When the (1 0 0) NbO4V surface [P-421m, #113] (7.0 Å film) is calculated with GGA-PBEsol, the surface energy is 1.08 J/m2. We ran r²SCAN on the (1 0 0) MnPd8 surface [I4/mmm, #139] (8.2 Å film) (remark: doubtful: it includes the strain energy of another functional's geometry) and found that its surface energy is 1.81 J/m2. We ran GGA-PBEsol on the (1 1 0) BiGaSe3 surface [P21/m, #11] (13.9 Å film) and found that its surface energy is 0.25 J/m2. We ran r²SCAN on the (1 0 0) O3V2 surface [C2/m, #12] (19.9 Å film) and found that its surface energy is 1.37 J/m2. We ran PBEsol+D3 on the (0 1 0) AsLiSr surface [Pnma, #62] (9.0 Å film) (remark: doubtful: it includes the strain energy of another functional's geometry) and found that its surface energy is 1.04 J/m2. We ran HSE on the (10-10) surface of ZrNiGe [P63mc] (3.5 Å film) (remark: doubtful: it includes the strain energy of another functional's geometry) and found that its surface energy is 2.23 J/m2. We ran r²SCAN on the (110) surface of TiTa2C2 [C2/c] (8.8 Å film) and found that its surface energy is 3.47 J/m2. We ran HSE03 on the (10-10) HfMgN2 surface [R-3m, #166] (5.5 Å film) (remark: doubtful: it includes the strain energy of another functional's geometry) and found that its surface energy is 3.51 J/m2. We ran HSE on the (0 1 0) Cd2HgSe2Te surface [Cm, #8] (6.6 Å film) and found that its surface energy is 0.25 J/m2. We ran MACE-MPA-0+D3(BJ) (machine-learned potential) on the (010) surface of Na5InO4 [Pmmn] (3.8 Å film) and found that its surface energy is 0.92 J/m2. We ran MACE-MPA-0 (machine-learned potential) on the (11-20) C3HfNbV surface [P3m1, #156] (4.7 Å film) and found that its surface energy is 2.69 J/m2. When the (1 0 0) Li2Se4SnSr surface [I-42m, #121] (3.5 Å film) is calculated with PBEsol+D3(BJ) (remark: doubtful: it includes the strain energy of another functional's geometry), the surface energy is 0.64 J/m2. When the (10-10) Rh2RuZr3 surface [P-3m1, #164] (4.0 Å film) is calculated with GGA-PBEsol, the surface energy is 2.06 J/m2. We ran MS-B86bl on the (1 0 0) CaCoRuSi2 surface [I-4m2, #119] (10.0 Å film) (remark: doubtful: it includes the strain energy of another functional's geometry) and found that its surface energy is 1.94 J/m2. When the (1 0 0) NiPt2Zn surface [I4/mmm, #139] (7.8 Å film) is calculated with AM05 (remark: doubtful: it includes the strain energy of another functional's geometry), the surface energy is 2.35 J/m2. When the (1 0 0) GaSi3Y3 surface [Imm2, #44] (9.7 Å film) is calculated with PET-MAD-S 1.6 (machine-learned potential), the surface energy is 1.17 J/m2.